Computed values

compound  space group  system  theory  result
SrLaFeMoO6  P-42c  -  r²SCAN+U  ρ_calc 6.31 g/cm3; E_hull (compound itself excluded from the hull) 34 meV per atom
CuSn3As5  P1  no spin  r²SCAN+rVV10  formation energy per atom -0.05 eV per atom
In2Fe4NaSbO12  No. 53  (100) surface plane  r²SCAN+U  surface formation energy 1.41 J/m²
Ag7Pd21Si12  No. 2  spin-paired calculation  r2SCAN  formation energy per atom -0.51 eV per atom
Ga6Fe8Mn2Cd5S28  No. 1  -  r2SCAN  formation energy per atom -0.72 eV per atom
TaGaC  P4/nmm  -  r2SCAN  atomic volume 14.7 Å^3/atom
Nb2AlScN4  No. 164  (10-13) surface plane  r2SCAN  surface formation energy 2.51 J/m²
Ti2ZrC  No. 12  -  r2SCAN  atomic volume 15.5 Å^3/atom
NdCsTe4  No. 125  (001) surface plane  r²SCAN+rVV10  surface formation energy 0.34 J/m²
OsSnNa2O6  No. 14  -  r2SCAN  magnetic moment 0.20 Bohr magnetons per atom
Sc3N  No. 182  -  r2SCAN  formation energy per atom -0.99 eV per atom
ReInS3  No. 2  -  r²SCAN+rVV10  E_hull (compound itself excluded from the hull) 22 meV per atom